First-principles data

According to transition-state theory on rev-vdW-DF2//r2SCAN+rVV10, the reaction O-H* + Ru(PhEt)(Et-chd) → O-Ru(PhEt)(Et-chd·H)* (Ru(PhEt)(Et-chd) = (1-ethyl-1,4-cyclohexadiene)(ethylbenzene)ruthenium) on hydroxylated SiO2(101) in the α-cristobalite phase with 4.9 single (Q³) silanol sites per nm² (A = 1.63 nm², P = 10 Pa) (remark: this method missed its lab check on sticking probabilities; a lower path may exist) has an Arrhenius activation energy Ea with the adsorbed state as initial state, T = 250 °C of 0.98 eV, a log10 of the forward rate constant from the adsorbed state (s⁻¹) at 250 °C of 3.1, a log10 of the reverse rate constant in s⁻¹ at 250 °C of 8.6 and a log10(r_fwd / s⁻¹) per site at 250 °C, reverse reaction neglected of -4.6.

According to ωB97M-V//r2SCAN+rVV10, the reaction [C6H6N]* + Hf(OiPr)4 → OiPr* + [C6H6N]Hf(OiPr)3 (Hf(OiPr)4 = tetraisopropoxohafnium) at a full inhibitor layer of aniline (bound by aniline + OH* → C6H6N* + H2O; 4.2 per nm²) on non-crystalline HfO2 with 6.7 surface OH groups per square nanometer (1.19 nm² supercell) (remark: not checked against measurements; one patch of a glass that a learned potential made) has a ΔE_rxn (separated reactants → adsorbed products) of -0.63 eV.

At the rev-vdW-DF2//r2SCAN+rVV10 level, the reaction F* + HfCp(NMe2)3 → NMe2* + Hf(C5H5)F(NMe2)2 (HfCp(NMe2)3 = (cyclopentadienyl)tris(dimethylamido)hafnium) on F-terminated TiN(111) (a full F monolayer on the sites of the next N layer) (0.93 nm² supercell) (remark: r2SCAN+rVV10 missed its lab check on barriers; a lower path may exist; a structure isn't fully relaxed; crowded by its periodic images) shows an activation energy Ea referenced to the adsorbed state of 2.62 eV and a ΔETS (vs. separated reactants) of 2.04 eV.

At the transition-state theory on optB88-vdW//r2SCAN+rVV10 level, the reaction C2H5S* → C2H5* + S* at a full inhibitor layer of diethyl disulfide (bound by Et2S2 → 2 C2H5S*; 2.7 per nm²) on bare (111) face of copper (1.48 nm² supercell) (remark: r2SCAN+rVV10 missed its lab check on layers' densities and losses; the product can fall back, so it assumes a further step that takes 1 s; the products may lie far above their lowest places; with estimated vibrations) shows a log10 of the net rate per site in s⁻¹ at 150 °C, for this reaction in the absence of competing ones of -4.7, a log10 of the net rate per site in s⁻¹ at 250 °C, for this reaction in the absence of competing ones of -3.9, a log10 of the net rate per site in s⁻¹ at 350 °C, for this reaction in the absence of competing ones of -3.3 and a log10 of the net rate per site in s⁻¹ at 450 °C, for this reaction in the absence of competing ones of -2.9.